Computed values

Within r²SCAN+SOC, Ta_Mo in W₆Mo (Fmmm, orthorhombic) (with 25% tantalum) is found to have a N(E) within ~0.4 eV of EF of 0.388 states/eV per atom.
Within HISS, neutral v_O (site 1 of 4) in Mg₇CuO₈ (P4/mmm, tetragonal) (64-atom host supercell) is found to have a N(E) within ~0.4 eV of EF of 0.048 states/eV per atom.